Compound; Space group; Case; Functional; Remark; Result
rhombohedral NiAgCu2 intermetallic; R3m; (11-20) facet, slab thickness = 3.9 Å; PBEsol; -; "density of states within about 0.2 eV of the Fermi level 0.665 states/eV per atom; spin polarisation near the Fermi level -41.77 %; largest spin moment on one atom 0.595 μB"
trigonal hafnium niobium tungsten carbide (HfNbWC3); P3m1; -; r²SCAN+D3(BJ); -; volume 11.2 Å³/atom
rhombohedral La2IrAg intermetallic; R-3m; (11-20) facet, slab thickness = 12.6 Å; optB88-vdW; -; work function 2.84 eV
rhombohedral indium gallium aluminum phosphide (InGaAl5P7); R3m; neutral vacant P site (Va(P)) (site 5 of 7), 42-site supercell; PBEsol; doubtful: the moment doesn't fit the electron count, so bands are partly filled on this k-mesh; "net spin moment of the cell 0.870 μB; largest spin moment on one atom 0.073 μB"
orthorhombic Zr2V3IrGa2 intermetallic; Imm2; -; PBEsol; -; magnetic moment 0.06 μB/atom
orthorhombic Cu6BiSbSe8; Amm2; -; HSE06; -; theoretical band gap 0.00 eV
tetragonal Ag2CdGeS4; I-42m; -; HSE06; -; volume 23.3 Å³/atom
tetragonal Ti5RhPd4 intermetallic; P4/mmm; -; PET-OMat-S (machine-learned potential); -; formation energy -0.57 eV/atom
monoclinic ordered Hf0.25Ti0.75Br2.5I0.5; Cm; -; r2SCAN; doubtful; magnetic moment 0.12 μB/atom
monoclinic ordered In0.375Ga0.25Al0.375P; Pm; neutral vacant P site (Va(P)) (site 4 of 8), 32-site supercell; DD-PBE0; doubtful; "theoretical widest gap near the Fermi level 0.690 eV; net spin moment of the cell 0.000 μB; largest spin moment on one atom 0.000 μB"
orthorhombic manganese silicide (Mn3Si); Pmmn; -; PET-OMat-S (machine-learned potential); -; "shear modulus (Hill average) 54.50 GPa; Young's modulus (Hill average) 142.8 GPa; Poisson's ratio (Hill average) 0.311; longitudinal speed of sound in a polycrystal 5.288 km/s; transverse speed of sound in a polycrystal 2.772 km/s; elastic Debye temperature 411.4 K"
SrTiF6; Fm-3m; (001) surface, 12.8 Å film; HSE06; -; theoretical smallest direct gap 6.886 eV
monoclinic Hf2VS4Te2; C2/m; isolated sheet, 2 ML; BEEF-vdW; -; "spin polarisation near the Fermi level 79.68 %; largest spin moment on one atom 1.526 μB"
trigonal Hf6SiBi2; P31m; -; BLYP; -; density of states within about 0.4 eV of the Fermi level 0.602 states/eV per atom
WC-type NbN; P-6m2; Mo atom occupying a Nb lattice site (Mo(Nb)), Mo doping level: 12.5%; SOGGA; -; density of states within about 0.4 eV of the Fermi level 0.165 states/eV per atom
orthorhombic TiNbMoCo intermetallic; Imm2; -; PET-OMat-S (machine-learned potential); -; bulk modulus 171 GPa